| Crystal | Case | Functional | Result |
|---|---|---|---|
| second transition state in the aqueous cleavage of the Si-Si bond of Si(SiH3)2(OH)-SiH3 (a cluster model of silicon) by HF2⁻ with NH4⁺ | 3 further explicit waters, etchant at 1 mol/L, its parts already together, associative path; at this point: Si-Si breaks and H transfer | ωB97M-V/SMD//B3LYP-D4 | Wiberg bond index (WBI) for the Si-Si bond to the departing group 0.07; IAO atomic charge at the Si centre 1.10 e; IAO-derived partial atomic charge on the Si being displaced -0.24 e |
| first transition state in the aqueous cleavage of the Si-Si bond of Si(OSiH3)(SiH3)(OH)-SiH3 (a cluster model of silicon with oxygen) by HF2⁻ | 3 further explicit waters, etchant at 1 mol/L, associative path; at this point: Si-F forms and 2 H transfers | ωB97M-V/SMD//B3LYP-D4 | Wiberg bond index (WBI) for the Si-Si bond to the departing group 0.93; IAO atomic charge at the Si centre 1.08 e; IAO-derived partial atomic charge on the Si being displaced 0.34 e; Wiberg bond order (WBO) of the forming silicon–fluorine bond 0.22 |
| the intermediate in the aqueous cleavage of the Si-Si bond of Si(SiH3)2(OH)-SiH3 (a cluster model of silicon) by water | 3 further explicit waters, in pure water, associative path; at this point: adduct | ωB97M-V/SMD//B3LYP-D4 | Wiberg bond index (WBI) for the Si-Si bond to the departing group 0.91; IAO atomic charge at the Si centre 0.76 e; IAO-derived partial atomic charge on the Si being displaced 0.28 e |
| the third transition state in the aqueous oxidation of the Si-Si bond of SiH2(OH)-SiH3 (a cluster model of silicon) by H2O2 | 3 further explicit waters, etchant at 1 mol/L, multistep oxidation; at this point: Si-O forms, Si-Si breaks, O-O breaks and H transfer | ωB97M-V/SMD//B3LYP-D4 | Wiberg bond index (WBI) for the Si-Si bond to the departing group 0.71; IAO atomic charge at the Si centre 0.99 e; IAO-derived partial atomic charge on the Si being displaced 0.32 e |
| second transition state in the aqueous oxidation of the Si-Si bond of Si(SiH3)2(OH)-SiH3 (a cluster model of silicon) by HO2⁻ | 6 further explicit waters, etchant at 1 mol/L, multistep oxidation; at this point: Si-O forms, Si-Si breaks, O-O breaks and H transfer | ωB97M-V/SMD//B3LYP-D4 | Wiberg bond index (WBI) for the Si-Si bond to the departing group 0.67; IAO atomic charge at the Si centre 0.79 e; IAO-derived partial atomic charge on the Si being displaced 0.23 e |
| the intermediate in the aqueous oxidation of the Si-Si bond of SiH(OH)-Si on an edge of a ten-atom cage cut from silicon and capped with H, as on a (100) face (a cluster model of silicon) by HO2⁻ | 3 further explicit waters, etchant at 1 mol/L, multistep oxidation; at this point: adduct | ωB97M-V/SMD//B3LYP-D4 | Wiberg bond index (WBI) for the Si-Si bond to the departing group 0.88; IAO atomic charge at the Si centre 0.79 e; IAO-derived partial atomic charge on the Si being displaced -0.03 e |
| fourth transition state in the aqueous cleavage of the Si-Si bond of Si(NH2)3-SiH3 (a cluster model of silicon-rich nitride) by HF | 3 further explicit waters, etchant at 1 mol/L, associative path; at this point: Si-F forms | ωB97M-V/SMD//B3LYP-D4 | Wiberg bond index (WBI) for the Si-Si bond to the departing group 0.89; IAO atomic charge at the Si centre 1.41 e; IAO-derived partial atomic charge on the Si being displaced 0.31 e; Wiberg bond order (WBO) of the forming silicon–fluorine bond 0.15 |
| the first intermediate in the aqueous cleavage of the Si-Si bond of SiH(SiH3)(OH)-SiH3 (a cluster model of silicon) by water | 3 further explicit waters, in pure water, associative path; at this point: adduct | ωB97M-V/SMD//B3LYP-D4 | Wiberg bond index (WBI) for the Si-Si bond to the departing group 0.93; IAO atomic charge at the Si centre 0.79 e; IAO-derived partial atomic charge on the Si being displaced 0.30 e |
| first transition state in the aqueous cleavage of the Si-Si bond of Si(OH)-Si across the dimer of a nine-atom cage cut from Si(100) and capped with H (a cluster model of silicon) by HF2⁻ | 3 further explicit waters, etchant at 1 mol/L, associative path; at this point: Si-F forms and 2 H transfers | ωB97M-V/SMD//B3LYP-D4 | Wiberg bond index (WBI) for the Si-Si bond to the departing group 0.91; IAO atomic charge at the Si centre 0.69 e; IAO-derived partial atomic charge on the Si being displaced 0.01 e; Wiberg bond order (WBO) of the forming silicon–fluorine bond 0.18 |
| first transition state in the aqueous oxidation of the Si-Si bond of Si(SiH3)(NH2)(OH)-SiH3 (a cluster model of silicon with nitrogen) by H2O2 | 3 further explicit waters, etchant at 1 mol/L, multistep oxidation; at this point: Si-O forms and 4 H transfers | ωB97M-V/SMD//B3LYP-D4 | Wiberg bond index (WBI) for the Si-Si bond to the departing group 0.90; IAO atomic charge at the Si centre 1.01 e; IAO-derived partial atomic charge on the Si being displaced 0.32 e; Wiberg bond order (WBO) of the forming silicon–oxygen bond 0.44 |
| first transition state in the aqueous cleavage of the Si-Si bond of Si(SiH3)2(OH)-SiH3 (a cluster model of silicon) by HF2⁻ | no further explicit waters, etchant at 1 mol/L, associative path; at this point: Si-F forms and H transfer | ωB97M-V/SMD//B3LYP-D4 | Wiberg bond index (WBI) for the Si-Si bond to the departing group 0.92; IAO atomic charge at the Si centre 0.58 e; IAO-derived partial atomic charge on the Si being displaced 0.30 e; Wiberg bond order (WBO) of the forming silicon–fluorine bond 0.13 |
| Si(NH2)3-SiH3 (solvent: water) | unreacted, with the bond to be attacked shown as a dash | ωB97M-V/SMD//B3LYP-D4 | Wiberg bond index (WBI) for the Si-Si bond to the departing group 0.89; IAO atomic charge at the Si centre 1.40 e; IAO-derived partial atomic charge on the Si being displaced 0.28 e; HOMO energy level (E_HOMO) -9.046 eV; LUMO energy level (E_LUMO, potentially a diffuse state) 1.002 eV |
| the second intermediate in the aqueous cleavage of the Si-Si bond of SiH(SiH3)2-SiH3 (a cluster model of silicon) by OH⁻ with N(CH3)4⁺ | 3 further explicit waters, etchant at 1 mol/L, its parts already together, associative path; at this point: with the bond broken and a new group on the center | ωB97M-V/SMD//B3LYP-D4 | Wiberg bond index (WBI) for the Si-Si bond to the departing group 0.03; IAO atomic charge at the Si centre 0.64 e; IAO-derived partial atomic charge on the Si being displaced -0.22 e; Si-O Wiberg bond order (new bond) 0.75 |
| first intermediate in the aqueous cleavage of the Si-Si bond of SiF3-SiH3 (a cluster model of silicon) by HF2⁻ | 3 further explicit waters, etchant at 1 mol/L, associative path; at this point: adduct | ωB97M-V/SMD//B3LYP-D4 | Wiberg bond index (WBI) for the Si-Si bond to the departing group 0.90; IAO atomic charge at the Si centre 1.67 e; IAO-derived partial atomic charge on the Si being displaced 0.30 e |
| the first transition state in the aqueous cleavage of the Si-Si bond of SiH2(OH)-SiF3 (a cluster model of silicon) by F⁻ | 3 further explicit waters, etchant at 1 mol/L, associative path; at this point: Si-F forms | ωB97M-V/SMD//B3LYP-D4 | Wiberg bond index (WBI) for the Si-Si bond to the departing group 0.88; IAO atomic charge at the Si centre 0.86 e; IAO-derived partial atomic charge on the Si being displaced 1.58 e; Wiberg bond order (WBO) of the forming silicon–fluorine bond 0.15 |
| first transition state in the aqueous oxidation of the Si-Si bond of SiH(SiH3)F-SiH3 (a cluster model of silicon) by peracetic acid | 3 further explicit waters, etchant at 1 mol/L, multistep oxidation; at this point: Si-O forms and 2 H transfers | ωB97M-V/SMD//B3LYP-D4 | Wiberg bond index (WBI) for the Si-Si bond to the departing group 0.95; IAO atomic charge at the Si centre 0.76 e; IAO-derived partial atomic charge on the Si being displaced 0.34 e; Wiberg bond order (WBO) of the forming silicon–oxygen bond 0.36 |
| second transition state in the aqueous oxidation of the Si-Si bond of Si(OH)F2-SiH3 (a cluster model of silicon) by HO2⁻ | 3 further explicit waters, etchant at 1 mol/L, multistep oxidation; at this point: Si-O forms, Si-Si breaks, O-O breaks and H transfer | ωB97M-V/SMD//B3LYP-D4 | Wiberg bond index (WBI) for the Si-Si bond to the departing group 0.64; IAO atomic charge at the Si centre 1.71 e; IAO-derived partial atomic charge on the Si being displaced 0.25 e |
| second transition state in the aqueous cleavage of the Si-Si bond of SiH(SiH3)(OH)-SiH3 (a cluster model of silicon) by HF2⁻ | 3 further explicit waters, etchant at 1 mol/L, associative path; at this point: Si-Si breaks | ωB97M-V/SMD//B3LYP-D4 | Wiberg bond index (WBI) for the Si-Si bond to the departing group 0.27; IAO atomic charge at the Si centre 1.18 e; IAO-derived partial atomic charge on the Si being displaced -0.20 e |
| third transition state in the aqueous oxidation of the Si-Si bond of SiH2(OH)-SiH2PH2 (a cluster model of phosphorus-doped silicon) by H2O2 | 3 further explicit waters, etchant at 1 mol/L, multistep oxidation; at this point: Si-O forms, Si-Si breaks, O-O breaks and 3 H transfers | ωB97M-V/SMD//B3LYP-D4 | Wiberg bond index (WBI) for the Si-Si bond to the departing group 0.70; IAO atomic charge at the Si centre 0.98 e; IAO-derived partial atomic charge on the Si being displaced 0.33 e |
| intermediate in the aqueous oxidation of the Si-Si bond of Si(OH)-Si across the dimer of a nine-atom cage cut from Si(100) and capped with H (a cluster model of silicon) by peracetic acid | 3 further explicit waters, etchant at 1 mol/L, multistep oxidation; at this point: adduct | ωB97M-V/SMD//B3LYP-D4 | Wiberg bond index (WBI) for the Si-Si bond to the departing group 0.90; IAO atomic charge at the Si centre 0.76 e; IAO-derived partial atomic charge on the Si being displaced -0.03 e |
| first transition state in the aqueous cleavage of the Si-Si bond of Si(OH)3-SiH3 (a cluster model of silicon) by OH⁻ | 3 further explicit waters, etchant at 1 mol/L, associative path; at this point: Si-O forms and H transfer | ωB97M-V/SMD//B3LYP-D4 | Wiberg bond index (WBI) for the Si-Si bond to the departing group 0.89; IAO atomic charge at the Si centre 1.52 e; IAO-derived partial atomic charge on the Si being displaced 0.29 e; Wiberg bond order (WBO) of the forming silicon–oxygen bond 0.18 |
| second transition state in the aqueous oxidation of the Si-Si bond of Si(OH)3-SiH3 (a cluster model of silicon) by H2O2 | 3 further explicit waters, etchant at 1 mol/L, multistep oxidation; at this point: H transfer | ωB97M-V/SMD//B3LYP-D4 | Wiberg bond index (WBI) for the Si-Si bond to the departing group 0.85; IAO atomic charge at the Si centre 1.51 e; IAO-derived partial atomic charge on the Si being displaced 0.28 e |
| the first transition state in the aqueous cleavage of the Si-Si bond of Si(OH)2F-SiH3 (a cluster model of silicon) by water | 3 further explicit waters, in pure water, associative path; at this point: Si-O forms and H transfer | ωB97M-V/SMD//B3LYP-D4 | Wiberg bond index (WBI) for the Si-Si bond to the departing group 0.88; IAO atomic charge at the Si centre 1.56 e; IAO-derived partial atomic charge on the Si being displaced 0.27 e; Wiberg bond order (WBO) of the forming silicon–oxygen bond 0.47 |
| second transition state in the aqueous cleavage of the Si-Si bond of SiH2-Si on an edge of a ten-atom cage cut from silicon and capped with H, as on a (100) face (a cluster model of silicon) by OH⁻ | 3 further explicit waters, etchant at 1 mol/L, associative path; at this point: Si-Si breaks | ωB97M-V/SMD//B3LYP-D4 | Wiberg bond index (WBI) for the Si-Si bond to the departing group 0.71; IAO atomic charge at the Si centre 0.62 e; IAO-derived partial atomic charge on the Si being displaced -0.13 e |